Simulation summary

formula; space group; theory; remark; energy of mixing from Mn2FeNi and Mn2FeCo in the Cm structure [meV/atom]
Mn6Fe3Co2Ni; Cm; HSE06; doubtful: it includes the strain energy of another functional's geometry; 0.177